Computed values

Compound & Symmetry & Method & Density of states within about 0.2 eV of the Fermi level [states/eV per atom] \\
\hline
TiPtS3Te & P3m1 & r2SCAN-L & 0.249 \\